Simulation summary

r²SCAN+rVV10//rev-vdW-DF2 predicts that Ti(N(CH3)2)4 adsorbed on Si-terminated C54-TiSi2(111) precovered with 13.2 H per nm² (cell cross-section 1.82 nm^2) (remark: the same calculation in rev-vdW-DF2 missed its lab check on clean surfaces; the surface itself rearranges; the layer rearranges into a lower form than its reference; the layer has a lower arrangement that the search missed; the search may have missed a lower arrangement of the layer; may include a further rebuilding of the surface; the clean surface was searched harder than the layer) has an E_ads − E_ads(clean surface), positive if weaker of 0.34 eV.

r²SCAN+rVV10 + transition-state theory with a kT/h prefactor predicts that an O monovacancy near the interface of SnO(001) capped with amorphous Al2O3 (6.0 Å into the amorphous Al2O3 from interface 1, total charge +1, reaction: H in the O vacancy → the vacancy + H on a nearby anion) (remark: one path at one site in one model; not checked against measurements) has a decadic logarithm of the forward rate constant in 1/s, corrected for zero-point energy, at 125 °C of -18.8 and a decadic logarithm of the forward rate constant in 1/s, corrected for zero-point energy, at 400 °C of -5.6.

r²SCAN+rVV10//rev-vdW-DF2 gives the reaction Ru(chd)(CO)3* → Ru(CO)3* + chd* on Al/Ru-terminated RuAl(110) (chd: 1,3-cyclohexadiene) (remark: the same calculation in rev-vdW-DF2 missed its lab check; a lower path, on which other bonds change too, may exist; the barrier may be far too high, as the path may not begin at the reactant's lowest pose; DFT didn't follow the whole path; the slab's lower magnetic state isn't used) an activation barrier relative to the adsorbed reactant of 1.89 eV and an Ea,app (from the gas-phase reactant) of -2.47 eV.

GGA-PBEsol predicts that HfO2 in the antipolar Pbca structure, dual-substituted on the cation sublattice with 6.25% Ba and 12.5% Nb (unstressed, disorder represented by a single Hf26Nb4Ba2O64 quasirandom cell) (remark: not checked against measurements) has an energy relative to the polar orthorhombic Pca2_1 phase of -18.1 meV per formula unit.

PBE0-D3(BJ)/SMD//B3LYP-D4 gives the aqueous oxidation of the Ge-Ge bond of Ge(OH)2-Ge on an edge of a ten-atom cage cut from germanium and capped with H, as on a (100) face (a cluster model of germanium) by H2O2 (single-step oxidation in 1 M etchant, 3 extra water molecules treated explicitly) (remark: this method missed its lab check; the change with temperature is unreliable; ωB97M-V's barriers for Ge and SiGe are far above those from measured etch rates) a log10(k_Eyring/s⁻¹) per bond at 80 °C with 1 mol/L etchant of -6.2.

GGA-PBEsol gives polar orthorhombic (Pca21) HfO2 with Ba on 6.25% of the cation sites and compensating vacancies on 3.12% of the O sites (clamped to the polar phase's (001) plane at +2% biaxial strain, in its own lowest orientation, one quasi-random Hf30Ba2O62 cell) (remark: not checked against measurements) an energy referenced to the polar Pca21 film of -18.2 meV per formula unit.

r²SCAN on r²SCAN+rVV10 geometries gives a C atom (in a molecule with no bond to the surface; bonded to 2 H, N and C) of intact adsorbed (3-aminopropyl)triethoxysilane on α-cristobalite SiO2(101) slab terminated by 2.4 Me3SiO and 2.4 OH groups per nm² of surface (adsorption density 0.61 nm⁻²) (remark: one of several forms of this termination) a ground-state QTAIM charge of C of 0.39 e, a Bader charge on core-ionised C, counting the hole's positive charge of -0.73 e and a Bader electrons gained by the adsorbate upon core-hole creation (overestimates the charge transfer) of 0.09.

HSE gives an Ag interstitial defect (Ag_i) in cristobalite-like GeSe2 [I-42d] a shortest Ag–Se separation, defect charge +1 of 2.63 Å and a shortest Ag–Se separation, defect charge -1 of 2.60 Å.